Calculated properties

Within WC, LiBiZrTiO6 (space group Cm) is found to have a mean electron effective mass of 2.27 m_e.

Within DFT (PBE), CdHg2Zn2S5 (space group Imm2) ((010)-plane biaxial strain: +1.5%) is found to have a mean electron effective mass of 0.08 m_e.

Within PBE+D3(BJ), ZnSnO2 (space group P4mm) (remark: doubtful) is found to have a mean electron effective mass of 0.32 m_e.

Within DFT-LDA, Al3P2As (space group P3m1) is found to have a mean electron effective mass of 0.32 m_e.

Within PBE+D3(BJ), WMoS4 (space group R3m) (+1.2% biaxial strain in the (0001) plane) is found to have a mean electron effective mass of 0.65 m_e.

SnGe4STe4 (space group R3m) (+0.5% uniaxial strain along [11-20]) was studied in rev-vdW-DF2, where its mean electron effective mass equals 0.26 m_e.

Within DFT (PBEsol), CdHgZn3Te5 (space group Cm) is found to have a mean electron effective mass of 0.05 m_e.

Cs2CuInBr6 (space group I4/mmm) ((110)-plane biaxial strain: +1.5%) was studied in DFT (PBE) (remark: doubtful: the k-points may have missed a band edge, or a crossing of bands), where its mean electron effective mass equals 1.13 m_e.

Within rev-vdW-DF2, W3MoSe8 (space group Pmm2) ([100] axis strained uniaxially by -0.8%) (remark: doubtful) is found to have a mean electron effective mass of 0.74 m_e.

Within DFT (PBE), InGaN2 (space group Cm) (+0.8% uniaxial strain along [100]) is found to have a mean electron effective mass of 0.05 m_e.

Cu2ScGaO4 (space group P-3m1) was studied in PW91, where its mean electron effective mass equals 0.46 m_e.

zinc-blende SiGe was studied in DFT (PBEsol), where its mean electron effective mass equals 0.26 m_e.

Within DFT (PBEsol), Ba3ZrHf2O9 (space group Cmmm) is found to have a mean electron effective mass of 0.48 m_e.

stannite-type CuZn2GaS4 ([001] axis strained uniaxially by +2%) was studied in DFT (PBEsol), where its mean electron effective mass equals 0.15 m_e.

Within r2SCAN meta-GGA, GeSn5N8 (space group F-43m) (-3% uniaxial strain along [001]) is found to have a mean electron effective mass of 0.13 m_e.

Sn3Si7 (space group R3m) was studied in r2SCAN+rVV10 (remark: doubtful: the gap is so narrow that the bands may be inverted), where its mean electron effective mass equals 0.26 m_e.

GeSiO4 (space group C2) (-3.6% biaxial strain in (001), no Poisson relaxation) was studied in vdW-DF-cx, where its mean electron effective mass equals 0.77 m_e.

cubic perovskite barium metatitanate ([110], [001] shear strain component = +3.6%) was studied in DFT-LDA, where its mean electron effective mass equals 0.54 m_e. When unstrained BaTiO3 (phase not stated) is measured, the electron mass is 10 m_e (smallest effective mass, slightly oxygen-deficient).

Within DFT (PBEsol), Na3LiS4 (space group P-3m1) (+2.4% biaxial strain in (0001), no Poisson relaxation) is found to have a mean electron effective mass of 0.79 m_e.

In3Ga2AlN6 (space group P3m1) ([11-20], [1-100] shear strain component = +4.5%) was studied in DFT (PBE), where its mean electron effective mass equals 0.09 m_e.

Within DFT-LDA, PbAl2TiO6 (space group P4/mmm) (remark: doubtful) is found to have a mean electron effective mass of 1.11 m_e.

Be4SeS3 (space group P-43m) was studied in revPBE+D3(BJ), where its mean electron effective mass equals 0.34 m_e.

YTaO4 (space group P21) was studied in DFT (PBE), where its mean electron effective mass equals 1.58 m_e.

SnSiO4 (space group P2) was studied in DFT (PBEsol), where its mean electron effective mass equals 0.48 m_e.